abstraction SiH3N(CH3)2(g) + O(g) → SiH3N(CH2)(CH3)(g) + OH(g)
functional: PBE0-D3(BJ)//ωB97X-D3(BJ)
heat of reaction ΔH at 298 K: -53.9 kJ mol⁻¹